Simulation summary

the gas-phase dissociation Pt(acac)2⁺ → Pt(acac) + acac⁺ (rearranged) (acac: acetylacetonato) was studied in ωB97M-V//ωB97X-D3(BJ) (remark: not checked against measurements), where its dissociation energy at 0 K equals 5.55 eV.
the gas-phase fragmentation of the rearranged TeO2Cl⁺ cation to Cl⁺ and neutral TeO2 was studied in ωB97M-V//ωB97X-D3(BJ) (remark: not checked against measurements; unsure, as CCSD(T) disagrees), where its dissociation energy at 0 K equals 4.83 eV.
the gas-phase dissociation SiH2(PMe3)⁺ → SiH(PMe3)⁺ + H was studied in ωB97M-V//ωB97X-D3(BJ) (remark: not checked against measurements), where its dissociation energy at 0 K equals 2.68 eV.
the gas-phase dissociation Ta(OMe)3⁻ → Ta(OMe)2⁻ + OCH3 was studied in ωB97M-V//ωB97X-D3(BJ) (remark: not checked against measurements; a ground state's spin is unsure; the ion is at best metastable), where its dissociation energy at 0 K equals 3.97 eV.
Within ωB97M-V//ωB97X-D3(BJ), the gas-phase dissociation AsCl2(NHtBu)⁻ → AsCl(NHtBu)⁻ + Cl (remark: not checked against measurements) is found to have a dissociation energy at 0 K of 3.26 eV.
Within ωB97M-V//ωB97X-D3(BJ), the gas-phase dissociation SnF4(NCMe)⁻ (in loosely held pieces) → SnF3(NCMe)⁻ (as loosely held pieces) + F (NCMe: acetonitrile) (remark: not checked against measurements) is found to have a dissociation energy at 0 K of 2.74 eV.
the gas-phase H-loss channel [CF3CH2OH]⁺ → [OCH2CF3]⁺ (isomerized) + H (parent molecule: 2,2,2-trifluoroethanol) was studied in ωB97M-V//ωB97X-D3(BJ) (remark: not checked against measurements), where its dissociation energy at 0 K equals 1.31 eV.
the gas-phase dissociation WF5(OiPr)⁺ → WF5⁺ + OiPr was studied in ωB97M-V//ωB97X-D3(BJ) (remark: not checked against measurements; the ion is at best metastable), where its dissociation energy at 0 K equals 2.48 eV.
Within ωB97M-V//ωB97X-D3(BJ), gas-phase cleavage of the parent ion SbO2Cl⁺ into the fragment ion SbO2⁺ and atomic Cl (remark: not checked against measurements; unsure, as CCSD(T) disagrees; a ground state's spin is unsure) is found to have a dissociation energy at 0 K of 1.57 eV.
Within ωB97M-V//ωB97X-D3(BJ), the dissociation of rearranged SiBr2I2⁺ into SiBr2I⁺ and I in the gas phase (remark: not checked against measurements) is found to have a dissociation energy at 0 K of 0.96 eV.
Br⁺ elimination from BF2Br⁺ in vacuum to yield BF2 was studied in ωB97M-V//ωB97X-D3(BJ) (remark: not checked against measurements), where its dissociation energy at 0 K equals 4.78 eV.
the gas-phase dissociation hmds⁺ (rearranged) → (CH3)2SiNSi(CH3)3 + CH3⁺ (parent molecule: bis(trimethylsilyl)aminyl radical) was studied in ωB97M-V//ωB97X-D3(BJ) (remark: not checked against measurements), where its dissociation energy at 0 K equals 5.78 eV.
Within ωB97M-V//ωB97X-D3(BJ), the gas-phase dissociation GeH⁻ → Ge + H⁻ (remark: not checked against measurements; an atom's spin-orbit lowering may be too small) is found to have a dissociation energy at 0 K of 3.10 eV.
the gas-phase dissociation GaHMeCl⁺ → GaMeCl⁺ + H was studied in ωB97M-V//ωB97X-D3(BJ) (remark: not checked against measurements), where its dissociation energy at 0 K equals 0.48 eV.
Within ωB97M-V//ωB97X-D3(BJ), the dissociation of TiCl4(CO)⁺ into TiCl4⁺ and CO in the gas phase (remark: not checked against measurements) is found to have a dissociation energy at 0 K of 0.83 eV.
the unimolecular decomposition Ti(SiCl3)Cl3⁻ → SiCl3 + TiCl3⁻ in vacuum was studied in ωB97M-V//ωB97X-D3(BJ) (remark: not checked against measurements), where its dissociation energy at 0 K equals 2.90 eV.